First-principles data

crystal & symmetry & case & theory & result \\
\hline
K$_3$S$_6$ScY$_2$ & C2 & - & r2SCAN & total magnetic moment per atom 0.00 μB per atom \\
GeS$_2$Sn & P2$_1$/c & temperature: 600, carriers: electrons, doping: 19 & r2SCAN's bands with HSE06's correction to the gap (with spin-orbit coupling) & theoretical energy gap including spin-orbit interaction 1.49 eV \\
As$_2$SrTh & I4$_1$/amd & temperature: 300, grain: 50 & Boltzmann equation in PET-OMat, on a structure that the potential relaxed and DFT didn't & off-diagonal share of the lattice thermal conductivity at 300 K in an MLIP-based BTE calculation 3.77 %; τ$_{4ph}$⁻¹/τ$_{tot}$⁻¹ for heat-carrying phonons at T = 300 K (machine-learned potential, Boltzmann equation) 11.2 %; phonon MFP at 50% of cumulative κ$_L$ at 300 K from the Boltzmann transport equation with an MLIP 27.0 nm; phonon thermal conductivity along a at 300 K from the BTE with MLIP force constants 7.50 W/(m·K); phononic thermal conductivity κ$_{ph}$ parallel to the crystallographic b axis at 300 K from the BTE with a machine learning potential (MLP) 7.50 W/(m·K); MLIP-based BTE lattice thermal conductivity along c at 300 K 4.11 W/(m·K) \\
CuLiMn$_5$Te$_8$ & P3m1 & - & r2SCAN & density ρ 5.85 g/cm³; ΔE vs. competing phases 76 meV/atom; cohesive energy per atom 3.12 eV per atom; electronic DOS g(E$_F$) 0.39 per eV per atom \\
HfTiPt4Zn2 & P4/mmm & (113) surface & r2SCAN & γ$_{surf}$ 1.78 J/m2 \\
Be$_9$Sb$_2$SiTe$_8$ & P$\bar{4}$m2 & - & r2SCAN+rVV10 & shear modulus μ 43 GPa; tensile modulus 105 GPa \\
GaInRb$_2$Te$_4$ & I$\bar{4}$2m & - & r2SCAN+rVV10 & total magnetic moment per atom 0.00 μB per atom \\
CdMn$_4$S$_8$Zn$_3$ & P$\bar{4}$ & - & r2SCAN & shear modulus μ 23 GPa; tensile modulus 61 GPa \\